DFT results

AgGa2 [P4/mmm]
functional: DFT-PBEsol
electronic DOS in a window of about ±0.2 eV centered on the Fermi energy: 0.319 states/eV per atom
average vF: 9.778 10⁵ m/s

HfSi3C4 [Pm], at 3 GPa
functional: DFT (r2SCAN)
electronic DOS in a window of about ±0.2 eV centered on the Fermi energy: 0.206 states/eV per atom

β-tin-type InSb
functional: DFT-PBEsol
electronic DOS in a window of about ±0.2 eV centered on the Fermi energy: 0.406 states/eV per atom
average vF: 11.99 10⁵ m/s

rocksalt LaAs, uniaxially strained by +1.5% along [110]
functional: DFT-PBEsol
remark: doubtful
electronic DOS in a window of about ±0.2 eV centered on the Fermi energy: 0.115 states/eV per atom

V3W [Fm-3m]
functional: DFT-PBEsol
electronic DOS in a window of about ±0.2 eV centered on the Fermi energy: 1.352 states/eV per atom
average vF: 4.444 10⁵ m/s

tetragonal BiLi [P4/mmm, no. 123]
functional: DFT (r2SCAN)
electronic DOS in a window of about ±0.2 eV centered on the Fermi energy: 0.314 states/eV per atom
average vF: 13.72 10⁵ m/s

cubic Se [Pm-3m, no. 221], (001) biaxial strain, ε = +1.2%
functional: r2SCAN+D3(BJ)
electronic DOS in a window of about ±0.2 eV centered on the Fermi energy: 0.468 states/eV per atom
average vF: 16.29 10⁵ m/s
mean in-plane stress (negative in compression): 2.116 GPa

tetragonal Pb4AuPd [I422, no. 97], under biaxial strain of +2.4% in the (001) plane, other dimensions fixed
functional: DFT-PBE
electronic DOS in a window of about ±0.2 eV centered on the Fermi energy: 0.485 states/eV per atom
mean in-plane stress (negative in compression): 2.663 GPa

orthorhombic V2Nb3CN4 [Amm2, no. 38]
functional: DFT-PBE
electronic DOS in a window of about ±0.2 eV centered on the Fermi energy: 0.424 states/eV per atom

orthorhombic IrCaO3 [Cmcm, no. 63]
functional: DFT-PBE
electronic DOS in a window of about ±0.2 eV centered on the Fermi energy: 0.674 states/eV per atom
max. atomic spin moment ms: 0.000 μ_B

rhombohedral Fe2V3Nb3 [R3m, no. 160], keeping the Nb3V3Ru2 lattice
functional: DFT-PBE
electronic DOS in a window of about ±0.2 eV centered on the Fermi energy: 0.894 states/eV per atom

orthorhombic CoSBr [Pmmn, no. 59]
functional: DFT-PBE
electronic DOS in a window of about ±0.2 eV centered on the Fermi energy: 0.302 states/eV per atom
max. atomic spin moment ms: 0.015 μ_B

orthorhombic TaSiCSn [Pmm2, no. 25]
functional: DFT-PBEsol
electronic DOS in a window of about ±0.2 eV centered on the Fermi energy: 0.555 states/eV per atom
average vF: 3.747 10⁵ m/s

B2 TiPt
functional: DFT-PBE
electronic DOS in a window of about ±0.2 eV centered on the Fermi energy: 1.466 states/eV per atom
average vF: 3.786 10⁵ m/s
second-order elastic constant C11: 153.1 GPa
second-order elastic constant C12: 199.9 GPa
second-order elastic constant C44: 49.46 GPa

monoclinic PtGeSb2TeSe4 [Cm, no. 8]
functional: DFT (r2SCAN)
electronic DOS in a window of about ±0.2 eV centered on the Fermi energy: 0.427 states/eV per atom

rhombohedral Pt4GeSi3 [R3m, no. 160]
functional: DFT (r2SCAN)
electronic DOS in a window of about ±0.2 eV centered on the Fermi energy: 0.203 states/eV per atom